* single gas-phase pair of neutral In and Hg atoms, lowest state found, referenced to the free atoms: scalar-relativistic PBE0 (remark: not checked against measurements) potential energy of interaction with the atoms 0.9 Å apart 516.1 eV, potential energy of interaction with the atoms 1 Å apart 330.1 eV, potential energy of interaction with the atoms 1.1 Å apart 215.2 eV, potential energy of interaction with the atoms 1.2 Å apart 142.3 eV, potential energy of interaction with the atoms 1.3 Å apart 93.25 eV, potential energy of interaction with the atoms 1.4 Å apart 61.33 eV
* GaEt3 adsorbed on Ru(0001), with a quarter layer of O in hcp hollows (2×2), coverage 0.99 per nm², intact: rev-vdW-DF2 (remark: not checked against measurements; at best metastable, as a reacted form is lower in r2SCAN+rVV10) adsorption energy E_ads (negative = exothermic) -1.64 eV
* orthorhombic antipolar ZrO2 (space group No. 61, Pbca) containing yttrium on 12.5% of its cation sites and charge-balancing oxygen vacancies on 3.12% of its O sites, no applied stress, one SQS realization with cell contents Zr28Y4O62: r2SCAN+rVV10 volume/cation 34.46 Å³
* aqueous-phase water attack that cleaves the Si-C bond of a low-k carbon-doped oxide model (the Si(OH)2F-CH3 cluster), extra explicit H2O: 3, medium: pure water, mechanism: direct with no adduct: DLPNO-CCSD(T)/CBS//B3LYP-D4 plus ωB97M-V/SMD solvation (remark: this method missed its lab check) largest free energy barrier at 25 °C measured from the reactants or any preceding minimum 197.8 kJ/mol, common logarithm of the transition-state theory (TST) rate per bond per second in pure water at 25 °C -21.9